Ga-Zn-O in the amorphous phase (Ga:Zn at. ratio 1:2), Zn atom (bonded to 4 O; 3.53 Å from the defect) at interstitial H (charge -1; as H on metal; nearest metals Ga at 1.5 Å, Ga at 2.6 Å, Zn at 2.9 Å, Zn at 3.0 Å and Ga at 3.1 Å) by DFT-r2SCAN (remark: not checked against measurements; a learned potential made the glass; usually not the lowest form at this charge; includes a lasting rearrangement of the glass; without the cell's charged background, about 0.2 eV higher per unit of positive charge; with the core hole its sign may differ) -> initial-state contribution to the Zn 1s binding energy shift from the average over Zn atoms in the defect-free film -0.06 eV, initial-state zinc 1s core-electron binding energy minus that of the same atom without the defect -0.15 eV
amorphous Ga-Zn oxide (Ga:Zn = 1:5), Zn atom (bonded to 5 O; 3.41 Å from the defect) at an O vacancy holding two H (charge +2; as one H on metal and a hydroxyl; the missing O was bonded to 1 Ga and 3 Zn; nearest metals Ga at 1.7 Å, Zn at 2.1 Å, Zn at 2.1 Å, Zn at 2.3 Å and Zn at 3.4 Å) by DFT-r2SCAN (remark: not checked against measurements; a learned potential made the glass; without the cell's charged background, about 0.2 eV higher per unit of positive charge; with the core hole its sign may differ) -> initial-state contribution to the Zn 1s binding energy shift from the average over Zn atoms in the defect-free film -0.46 eV, initial-state zinc 1s core-electron binding energy minus that of the same atom without the defect -0.02 eV
In-Zn-O in the amorphous phase (In:Zn at. ratio 1:5), Zn atom (bonded to 4 O; 3.94 Å from the defect) at an O vacancy (charge +2; the missing O was bonded to 4 Zn; nearest metals Zn at 1.9 Å, Zn at 1.9 Å, Zn at 2.1 Å, Zn at 2.3 Å and Zn at 3.4 Å) by DFT-r2SCAN (remark: not checked against measurements; a learned potential made the glass; includes a lasting rearrangement of the glass; without the cell's charged background, about 0.2 eV higher per unit of positive charge; with the core hole its sign may differ) -> initial-state contribution to the Zn 1s binding energy shift from the average over Zn atoms in the defect-free film -0.12 eV, initial-state zinc 1s core-electron binding energy minus that of the same atom without the defect 0.05 eV
In-Zn-O in the amorphous phase (In:Zn at. ratio 1:2), Zn atom (bonded to 4 O and 1 H; to 4 O without the defect; 1.96 Å from the defect) at interstitial H (charge -1; as H on metal; nearest metals Zn at 1.7 Å, Zn at 2.0 Å, In at 2.0 Å, In at 2.8 Å and Zn at 3.3 Å) by DFT-r2SCAN (remark: not checked against measurements; a learned potential made the glass; it may ionize in a larger cell; usually not the lowest form at this charge; without the cell's charged background, about 0.2 eV higher per unit of positive charge; with the core hole its sign may differ) -> initial-state contribution to the Zn 1s binding energy shift from the average over Zn atoms in the defect-free film -0.55 eV, initial-state zinc 1s core-electron binding energy minus that of the same atom without the defect -0.20 eV
amorphous 1:2:1 indium-gallium-zinc oxide, Zn atom (neighbours O at 1.98, 1.98, 2.00 and 2.01 Å; nearest metal Ga at 2.79 Å), non-defective cell, melt-quench realization 6 by DFT-r2SCAN (remark: not checked against measurements; a learned potential made the glass) -> initial-state contribution to the Zn 1s binding energy shift from the average over Zn atoms in the defect-free film 0.02 eV
amorphous Ga-Zn oxide (Ga:Zn = 1:1), Zn atom (bonded to 4 O; 2.59 Å from the defect) at an O vacancy holding two H (charge +2; as one H on metal and a hydroxyl; the missing O was bonded to 2 Ga and 1 Zn; nearest metals Ga at 1.8 Å, Zn at 2.2 Å, Ga at 2.9 Å, Zn at 3.1 Å and Ga at 3.2 Å) by DFT-r2SCAN (remark: not checked against measurements; a learned potential made the glass; without the cell's charged background, about 0.2 eV higher per unit of positive charge; with the core hole its sign may differ) -> initial-state contribution to the Zn 1s binding energy shift from the average over Zn atoms in the defect-free film 0.03 eV, initial-state zinc 1s core-electron binding energy minus that of the same atom without the defect 0.31 eV
In-Zn-O in the amorphous phase (In:Zn at. ratio 5:1), Zn atom (bonded to 5 O; to 4 O without the defect; 2.60 Å from the defect) at an O vacancy (charge +2; the missing O was bonded to 2 In and 1 Zn; nearest metals Zn at 2.1 Å, In at 2.5 Å, In at 2.5 Å, Zn at 2.6 Å and In at 3.4 Å) by DFT-r2SCAN (remark: not checked against measurements; a learned potential made the glass; without the cell's charged background, about 0.2 eV higher per unit of positive charge; with the core hole its sign may differ) -> initial-state contribution to the Zn 1s binding energy shift from the average over Zn atoms in the defect-free film -0.13 eV, initial-state zinc 1s core-electron binding energy minus that of the same atom without the defect -0.02 eV